Simulation summary

When the (001) surface of orthorhombic Y2Co2Cu [Immm, orthorhombic] (top layer Y, then Co2Cu) is calculated with r2SCAN meta-GGA, the magnetic moment within the atomic spheres of the uppermost Co atoms is 1.55 μ_B. When a nearest-neighbor Ti_Hf–N_i pair in monoclinic HfO2 [P21/c, monoclinic] is calculated with HSE06 hybrid DFT (remark: Ti_Hf–N_i(+5) may not be converged; Ti_Hf–N_i can rearrange into a lower defect; N_i can rearrange into a lower defect), the binding energy (Fermi level at the host's own trapped hole's level, positive if bound) is 1.33 eV.